1. Mg6AuGa(100) surface (#139), film 4.9 angstroms in thickness: DFT-r2SCAN mean distance to the nearest neighbour 2.872 Å, distance between the film's outermost nuclei 2.948 Å, shortest distance between two atoms 2.781 Å
2. La3BiS2(11-20) surface (#164), film 6.4 angstroms in thickness: DFT-r2SCAN mean distance to the nearest neighbour 2.957 Å, distance between the film's outermost nuclei 5.115 Å, shortest distance between two atoms 2.842 Å
3. BaMgAg(100) surface (#139), film 9.4 angstroms in thickness: DFT-r2SCAN mean distance to the nearest neighbour 3.046 Å, distance between the film's outermost nuclei 7.408 Å, shortest distance between two atoms 2.798 Å
4. MgSc3Ir2, (110) film, ≈9-Å-thick layer with the outermost Ir substituted by Ni, indices in the ordered crystal's lattice basis: DFT-PBEsol mean distance to the nearest neighbour 2.666 Å, height between the outermost atoms 6.769 Å, distance from a replaced site to the nearest atom of the rest of the film 2.513 Å
5. CaLaPd4Ge2(11-20) surface (#187), film 6.5 angstroms in thickness: DFT-r2SCAN mean distance to the nearest neighbour 2.613 Å, distance between the film's outermost nuclei 4.578 Å, shortest distance between two atoms 2.484 Å
6. CaZnAs(010) surface (#12), film 6.3 angstroms in thickness: DFT-HSE06 mean distance to the nearest neighbour 2.623 Å, distance between the film's outermost nuclei 4.459 Å, shortest distance between two atoms 2.434 Å
7. Sc3RhCu2, (10-10) film, roughly 8 Å in thickness, a {211} face of the cubic parent, outermost copper substituted with silver: DFT-PBEsol mean distance to the nearest neighbour 2.656 Å, height between the outermost atoms 6.759 Å, distance from a replaced site to the nearest atom of the rest of the film 2.798 Å
8. HfTiNi2Si2(100) surface (#31), film 3.7 angstroms in thickness: DFT-r2SCAN mean distance to the nearest neighbour 2.368 Å, distance between the film's outermost nuclei 2.256 Å, shortest distance between two atoms 2.324 Å
9. CsScMnBr6(11-20) surface (#149), film 10.2 angstroms in thickness: DFT-HSE06 mean distance to the nearest neighbour 2.686 Å, distance between the film's outermost nuclei 10.87 Å, shortest distance between two atoms 2.454 Å
10. Hg3STe2(010) surface (#36), film 7.7 angstroms in thickness: DFT-r2SCAN mean distance to the nearest neighbour 2.604 Å, distance between the film's outermost nuclei 5.722 Å, shortest distance between two atoms 2.444 Å
11. SrGaSb (Pnma), (010) surface, 9.7 Å film: DFT-r2SCAN mean distance to the nearest neighbour 2.898 Å, distance between the film's outermost nuclei 7.505 Å, shortest distance between two atoms 2.697 Å
12. Hf3Zr2N4(110) surface (#12), film 6.0 angstroms in thickness: DFT-r2SCAN mean distance to the nearest neighbour 2.084 Å, distance between the film's outermost nuclei 5.302 Å, shortest distance between two atoms 1.989 Å
13. NbAsO5 (P4/n), (100) surface, 6.6 Å film: DFT-HSE06 mean distance to the nearest neighbour 1.701 Å, distance between the film's outermost nuclei 6.635 Å, shortest distance between two atoms 1.596 Å
14. ScZrSnC(11-20) surface (#187), film 6.7 angstroms in thickness: DFT-r2SCAN mean distance to the nearest neighbour 2.367 Å, distance between the film's outermost nuclei 4.894 Å, shortest distance between two atoms 2.118 Å
15. Fr2TaCl6(111) surface (#225), film 18.0 angstroms in thickness: DFT-r2SCAN mean distance to the nearest neighbour 2.701 Å, distance between the film's outermost nuclei 15.03 Å, shortest distance between two atoms 2.407 Å
16. Sr2Cu2ZnO2Se2(100) surface (#139), film 6.0 angstroms in thickness: DFT-HSE06 mean distance to the nearest neighbour 2.298 Å, distance between the film's outermost nuclei 4.533 Å, shortest distance between two atoms 2.006 Å